Calculated properties

Ca2Ni2GaC in Immm, no. 71 / r²SCAN / ρ(300 K) 12 uOhm cm
Lu2PS in R-3m, no. 166 / PBEsol / ρ(300 K) 13 uOhm cm
NaPdH2 in P4/mmm, no. 123 / PBEsol / ρ(300 K) 4 uOhm cm
BaMg2Ge2 in I4/mmm, no. 139 / PBEsol / ρ(300 K) 57 uOhm cm